Simulation summary

Task: estimate the HSE06 result for Au(Si)-F(i) in Si (charge -1, spin 1/2, about Cs symmetry, nucleus: Si with 4 Si at 2.36 Å, 3.8 Å from the atom with the most spin, mean of 2 alike) (remark: sensitive to the k-mesh).
Answer: net spin on the atom (in its Voronoi cell) 0.020 electrons, net s spin on the atom (in its PAW sphere) 0.002 electrons, net p spin on the atom (in its PAW sphere) 0.006 electrons and net d spin on the atom (in its PAW sphere) 0.001 electrons